Simulation summary

crystal  system  functional  remark  result
gaseous Al(CH3)ClF  -  PBE0-D3(BJ)  -  center-to-ligand Al-C distance 1.925 Å; center-to-ligand Al-Cl distance 2.088 Å; center-to-ligand Al-F distance 1.645 Å; IAO partial charge of the central Al atom 1.34 e; Q_Bader(Al), central atom 2.40 e
rutile-structured SnO2  stress-free, space group P42/mnm, the ideal rutile cell's axes a ≤ b, single domain at 0 K and fixed strain  LDA  the same calculation in r2SCAN+rVV10 missed its lab check  secant permittivity along b between ±1 MV/cm 12.9; induced polarisation along the b axis at 1 MV/cm 1.06 μC cm⁻²; ESD at 1 MV/cm along b 0.53 J/cm³
AuBr2 → AuBr + Br (gas phase)  -  ωB97M-V//ωB97X-D3(BJ)  not checked against measurements  bond strength (BDE, 0 K) 1.93 eV
CH3CH2CH3 on Rh(111)  -  optB88-vdW//rev-vdW-DF2  the same calculation in rev-vdW-DF2 missed its lab check on binding energies  free energy of adsorption with harmonic vibrational contributions at 200 °C and 10 Pa 0.56 eV; free energy of adsorption with harmonic vibrational contributions at 300 °C and 10 Pa 0.78 eV; free energy of adsorption with harmonic vibrational contributions at 400 °C and 10 Pa 1.00 eV